| Compound | Case | Functional | Remark | Core-level In 3d binding-energy shift (relative to its element's mean in the defect-free film) [eV] |
|---|---|---|---|---|
| am-InGaZnO4 | In atom (with a share of the trapped electrons; neighbours O at 2.10, 2.21, 2.34 and 2.41 Å; nearest metal In at 2.98 Å; 2.09 Å from the defect) at an O vacancy holding one H (charge -1; as H on metal; the missing O was bonded to 2 Ga and 1 Zn; nearest metals In at 2.0 Å, In at 2.1 Å, In at 2.4 Å, Ga at 2.8 Å and Ga at 3.5 Å) | r²SCAN ΔSCF | not checked against measurements; a learned potential made the glass; it may ionize in a larger cell; metals trap two of the electrons, and in HSE06 such forms are almost never as stable as charge +1; without the cell's charged background, about 0.2 eV higher per unit of positive charge | -0.85 |